DFT results

crystal  symmetry  case  theory  remark  result
diamond cubic Si  Fd-3m  interstitial Be, in its lowest form at each charge  r²SCAN  -  diagonal component of the isotropic elastic dipole tensor, P_11 = P_22 = P_33 (charge state +2, E_F at VBM, positive for lattice expansion) 2.4 eV
fluorite-type nickel disilicide  -  Sc_Ni  RPBE  not checked against measurements  triply degenerate eigenvalue of the elastic dipole tensor (> 0 for dilatation of the crystal) 18.8 eV
face-centered cubic iridium  -  Mn_Ir  RPBE  the same calculation in PBEsol missed its lab check  triply degenerate eigenvalue of the elastic dipole tensor (> 0 for dilatation of the crystal) -3.4 eV
diamond-cubic Ge  Fd-3m  N on Ge's site, in its lowest form at each charge  r²SCAN  -  principal value of the isotropic elastic dipole tensor, P, for q = 0 (positive = expansive) -9.7 eV
C  Fd-3m  interstitial He, in the lowest form on its migration path  r²SCAN  this method missed its lab check  principal value of the isotropic elastic dipole tensor, P, for q = 0 (positive = expansive) 12.1 eV
zinc-blende Si0.5Ge0.5  -  Ga_i, chemically ordered alloy, most stable configuration on the diffusion path  r²SCAN  not checked against measurements  diagonal component of the isotropic elastic dipole tensor, P_11 = P_22 = P_33 (charge state +1, E_F at VBM, positive for lattice expansion) 9.4 eV
cubic gallium(III) arsenide  -  P_Ga, lowest-energy configuration for each charge state  r²SCAN  -  diagonal component of the isotropic elastic dipole tensor, P_11 = P_22 = P_33 (charge state +2, E_F at VBM, positive for lattice expansion) 0.8 eV
elemental silver  Fm-3m  W_Ag  RPBE  the same calculation in PBEsol missed its lab check  triply degenerate eigenvalue of the elastic dipole tensor (> 0 for dilatation of the crystal) -1.2 eV
CsCl-type nickel monoaluminide  -  Ga_Al  r²SCAN  not checked against measurements  triply degenerate eigenvalue of the elastic dipole tensor (> 0 for dilatation of the crystal) 0.3 eV
rock-salt titanium mononitride  -  C_N  GGA-PBEsol  not checked against measurements  triply degenerate eigenvalue of the elastic dipole tensor (> 0 for dilatation of the crystal) 2.2 eV
bcc molybdenum  -  Ru_Mo  r²SCAN  the same calculation in PBEsol missed its lab check  triply degenerate eigenvalue of the elastic dipole tensor (> 0 for dilatation of the crystal) -3.4 eV
metallic rhodium  Fm-3m  Au_Rh  GGA-PBEsol  this method missed its lab check  triply degenerate eigenvalue of the elastic dipole tensor (> 0 for dilatation of the crystal) 6.2 eV